Simulation summary

In5Sb3S3 (space group Pmm2) | r2SCAN+rVV10 | magnetic moment 0.00 μB per atom
barium strontium lead oxide (BaSrPb2O6) (space group Pmc21, no. 26) | r²SCAN | magnetic moment 0.00 μB per atom
titanium osmium boride (Ti3OsB4) (space group Pmmm, no. 47) | r²SCAN | magnetic moment 0.00 μB per atom
Sc4Bi3Se (space group R-3m) | r2SCAN+rVV10 | magnetic moment 0.00 μB per atom
Li2BeSiS4 (space group I-4) | r²SCAN | magnetic moment 0.00 μB per atom
2H-SnS2 (space group P-3m1, no. 164) | HSE06+D3 | magnetic moment 0.00 μB per atom
yttrium nickel germanide (Y4Ni3Ge) (space group Pmm2, no. 25) | revTPSS | magnetic moment 0.00 μB per atom
lanthanum indium telluride (La3InTe2) (space group C2/m, no. 12) | r²SCAN | magnetic moment 0.00 μB per atom
titanium iridium silicide (TiIrSi) (space group Pnma, no. 62) | r²SCAN | magnetic moment 0.00 μB per atom
calcium bismuth selenide (CaBi2Se4) (space group Pm, no. 6) | r²SCAN | magnetic moment 0.00 μB per atom
copper mercury manganese oxide (CuHgMn2O6) (space group C2/m, no. 12) | r2SCANh | magnetic moment 0.00 μB per atom
zinc manganese tin oxide (ZnMnSnO4) (space group P4122, no. 91) | r2SCAN+U | magnetic moment 0.00 μB per atom